Calculated properties

When a Si atom occupying an Al lattice site (SiAl) in 2H-AlN (charge state +1) is calculated with r²SCAN (remark: such values missed their lab check), the nitrogen 1s initial-state core-level shift (CLS) in binding energy with respect to the pristine crystal, for the one atom with the lower value among 2 inequivalent types 1.8 Å from the center of the defect is 1.21 eV, the N 1s BE(defective) − BE(pristine), initial state only, 3-atom mean for the higher-valued of 2 kinds of site at 1.8 Å from the defect centre is 1.27 eV and the initial-state N 1s core-level binding energy shift relative to the pristine crystal for an atom 3.1 Å from the defect center is 0.42 eV. When a nitrogen–gallium divacancy (VN–VGa) in hexagonal GaN (charge state -2) is calculated with r²SCAN (remark: such values missed their lab check), the initial-state chemical shift of the N 1s binding energy with respect to the defect-free host, averaged over 3 atoms located 2.6 Å from the center of the defect is -2.17 eV and the initial-state chemical shift of the N 1s binding energy with respect to the defect-free host, averaged over 2 atoms located 3.3 Å from the center of the defect is -0.54 eV. We ran r²SCAN on an As atom occupying a Si lattice site (AsSi) in beta-Si3N4 (charge state -3) (remark: such values missed their lab check) and found that its nitrogen 1s initial-state core-level shift (CLS) in binding energy with respect to the pristine crystal, for the one atom with the lower value among 2 inequivalent types 1.6 Å from the center of the defect is -1.98 eV, its N 1s BE shift vs. defect-free bulk in the initial-state approximation (single atom 1.6 Å from the defect centre, higher-valued of 2 environments at this distance) is -1.80 eV, its initial-state N 1s core-level binding energy shift relative to the pristine crystal for an atom 2.3 Å from the defect center is -3.78 eV, its initial-state N 1s core-level binding energy shift relative to the pristine crystal for an atom 2.8 Å from the defect center is -3.84 eV, its initial-state N 1s core-level binding energy shift relative to the pristine crystal for an atom 3.0 Å from the defect center is -1.41 eV and its initial-state N 1s core-level binding energy shift relative to the pristine crystal for an atom 3.1 Å from the defect center is -1.50 eV. When Sb on Si's site in Si2N2O (space group Cmc21) (charge -1) is calculated with r²SCAN (remark: such values missed their lab check), the nitrogen 1s initial-state core-level shift (CLS) in binding energy with respect to the pristine crystal, for the one atom with the lower value among 2 inequivalent types 2.1 Å from the center of the defect is -1.84 eV, the N 1s BE shift vs. defect-free bulk in the initial-state approximation (single atom 2.1 Å from the defect centre, higher-valued of 2 environments at this distance) is -0.92 eV, the initial-state O 1s core-level binding energy shift relative to the pristine crystal for an atom 2.1 Å from the defect center is -1.91 eV, the initial-state N 1s core-level binding energy shift relative to the pristine crystal for an atom 2.2 Å from the defect center is -0.98 eV, the initial-state Si 2p core-level shift (CLS, binding-energy scale) from the perfect lattice for one atom in the shell 3.0 Å from the defect center, ranked 3rd of the shell's 3 site classes by decreasing value is -1.06 eV and the initial-state Si 2p core-level shift (ΔBE) from pristine bulk for one atom in the shell 3.0 Å from the defect center, ranked 2nd of the shell's 3 site classes by decreasing value is -0.95 eV.